First-principles data

According to PBE0, HKSe (P2₁/m, #11) (remark: doubtful: it relaxed to a cell whose proportions differ from the given one's by over 8%) has a lowest Γ-point phonon frequency excluding acoustic modes (imaginary reported as negative) of 39.50 1/cm.
At the PBEsol level, CdIn₄P₄Se (R3m, #160) shows a mean atomic volume of 25.9 Å3/atom.